A neutral As-on-Al antisite in In3AlAs2Sb2 (Fmm2) (32-atom cell) was studied in r²SCAN, where its average outward breathing displacement of the defect's nearest neighbours equals 0.109 angstrom and its largest displacement magnitude among host-lattice atoms equals 0.221 angstrom.

Within r²SCAN, Cs2MoOF5 (I4mm) is found to have an E_f of -2.91 eV per atom.

Within HSE06, Ba2Ga2Al2Se7S (Cm) (remark: doubtful: it includes the strain energy of another functional's geometry) is found to have a formation energy referenced to the P4/nbm phases of BaGaAlS4 and BaGaAlSe4 of 2.273 meV per atom.

the UCuPO(1 0 0) surface (P4/nmm) (3.7 Å film) was studied in HSE06 (remark: doubtful), where its calculated bandgap equals 0.75 eV.